DFT results

DFT (r2SCAN) gives Sr2Pd4ZnSn3 (space group P-4m2) a volume of 22.5 Å³ per atom. r2SCAN shifted to the HSE06 gap predicts that BaCaHg$_{2}$F$_{8}$ (space group I-4m2, tetragonal) has a refractive index at long wavelengths of 1.63, an electronic permittivity of 2.65, a refractive index at 589 nm of 1.65, a birefringence at long wavelengths of 0.006, a birefringence at 589 nm of 0.007 and a Abbe number of 46.